First-principles data

Compound; Symmetry; Case; Method; Remark; Result
Pd2Si; P-62m; cadmium diffusion by exchange with a vacancy, on the Pd sublattice, in a pair with one Pd vacancy; optB86b-vdW on r2SCAN geometries; "not checked against measurements; activation energies built on it missed their lab check"; "migration barrier (within the (001) plane) 1.29 eV; upper bound on the migration barrier (in all three dimensions) 1.47 eV; top of the highest hop in which the guest moves (above the lowest guest-vacancy pair) 0.31 eV"
pristine p(2×2)-reconstructed Si(100) with buckled dimers; -; "surface Si atom (bonded to 3 Si, and to C of the adsorbate; 0.4 Å below the adsorbate-free surface's top heavy atom; one of 2 alike) beside the adsorbed product of the step MgCp2 → Mg(C5H5)* + C5H5*, adsorbed at an areal density of 0.85/nm²"; PBEsol ΔSCF on r2SCAN+rVV10 geometries; "its lab check passed, but had no case like this; the product may have lower forms"; "core-level Si 2p3/2 binding energy (from the vacuum level of the adsorbate-free surface, calibrated to one measured line) 104.91 eV; core-level Si 2p3/2 binding-energy shift (relative to the substrate's own line) 0.57 eV"
CoH(PF3)2* → CoH(PF3)* + PF3* on Co/Si-terminated CoSi2(110); -; -; RPBE//rev-vdW-DF2; -; activation barrier from the adsorbed reactant 0.79 eV
Ca-doped m-Hf0.25Zr0.75O2 (P21/c), 6.25 cat% Ca, with 3.12% compensating O vacancies; -; relaxed lattice parameters and positions (zero stress), one Zr23Hf7Ca2O62 SQS, no configurational averaging; r2SCAN+rVV10; -; "monoclinic angle 99.1 degrees; volume per cation site 35.14 Å³"
amorphous mixed oxide of indium, gallium and zinc in the atomic proportions 1:2:1; -; O atom (neighbours In at 2.07 Å (which has 5 O), In at 2.09 Å (6 O), In at 2.12 Å (6 O)), undefected host, quenched structure no. 6, broadening width 1 eV, energies corrected to reproduce the experimental peak in ZnO; r2SCAN with a full core hole; "such values missed their lab check; a learned potential made the glass"; "onset of the O K-edge absorption (where the cross-section reaches 0.25 Mb) 531.41 eV; centroid of the O K-edge absorption (over 528 to 548 eV) 538.32 eV; peak energy of the O K-edge absorption (1st of 2 peaks) 533.1 eV; peak energy of the O K-edge absorption (2nd of 2 peaks) 538.9 eV"
ZrN; Fm-3m; randomly placed Ru atoms on Zr sites, 2.9 per 100 lattice sites, or 6% of the Zr sites, atoms at rest, averaged over directions; LDA + Kubo-Greenwood on PBEsol geometries; -; "residual resistivity 35.6 μΩ cm; residual resistivity per defect concentration 12 μΩ cm per % of sites"
rock-salt MgO; -; aluminum-vacancy pair (Al(Mg)–V(Mg)), charge 0, spin 1/2, about Cs symmetry, nucleus: Mg with 6 O at 2.00 to 2.22 Å, 2.22 Å from the atom with the most spin; HSE06; "HSE06, which gave the structure, may spread the hole too far; its structure isn't quite that of the measured centre; the isotropic part lacks core polarization"; "principal ²⁵Mg hyperfine value (smallest in size) 3.78 MHz; principal ²⁵Mg hyperfine value (middle in size) 6.33 MHz; principal ²⁵Mg hyperfine value (largest in size) 6.33 MHz"
bare TiN(100); -; "surface Ti atom (bonded to 5 N, and to S of the adsorbate; level with the adsorbate-free surface's top heavy atom) beside intact adsorbed COS, coverage 0.86 per nm²"; r2SCAN ΔSCF on r2SCAN+rVV10 geometries; "its lab check passed, but had no case like this; its calibration, in a metal, may not carry over"; core-level Ti 2p3/2 binding energy (from the Fermi level, calibrated to one measured line) 454.85 eV
clean TiO2 anatase (101); -; ordered monolayer of C6H6O (R-OH → RO* + H*, R = phenyl, H* on a surface anion), molecules packed at 2.58 per nm², 1 to a cell; rev-vdW-DF2; this kind of calculation missed its lab check; monolayer thickness (from the uncoated surface's top atom to the molecules', not counting H) 3.8 Å
O-doped Si3Ge (P-4m2, 2.08% of Si sites substituted, 7.5×10²⁰ cm⁻³); -; ordered alloy, periodic neutral dopants, 2Si+2Ge neighbor site, undoped r2SCAN lattice parameters, site sym. mm2, w/o SOC; LAK on r2SCAN geometries; not checked against measurements; "shift on doping of the lowest level into which the valence band edge splits -0.174 eV; spectral weight of the lowest level into which the valence band edge splits 74 %; shift on doping of the second-lowest level into which the valence band edge splits 0.671 eV; spectral weight of the second-lowest level into which the valence band edge splits 17 %"
Ga-Zn-O in the amorphous phase (Ga:Zn at. ratio 5:1); -; "O atom (bonded to 3 Ga; 2.80 Å from the defect) at an O vacancy holding two H (charge +2; as one H on metal and a hydroxyl; the missing O was bonded to 3 Ga; nearest metals Ga at 1.8 Å, Ga at 1.8 Å, Ga at 2.5 Å, Ga at 3.3 Å and Ga at 3.4 Å)"; LAK on r2SCAN geometries; "such values missed their lab check; a learned potential made the glass"; quadrupole coupling C_Q of ¹⁷O 5.66 MHz
dimer-reconstructed Si0.5Ge0.5(100) bearing OH on Si and H on Ge in all dimers, in an alternating left-right pattern along the row; -; "surface O atom (bonded to H, and to Al of the adsorbate; accepting an H bond from O; 0.9 Å above the adsorbate-free surface's top heavy atom) beside reacted AlEt3 (split into C4H11AlO (with OH from the slab, with no bond to the surface) and C2H5 (on Si)), adsorbed at an areal density of 0.82/nm²"; r2SCAN ΔSCF on r2SCAN+rVV10 geometries; "its lab check passed, but had no case like this; one random arrangement of the alloy; other products may be lower"; core-level O 1s binding energy (from the vacuum level of the adsorbate-free surface, calibrated to one measured line) 536.39 eV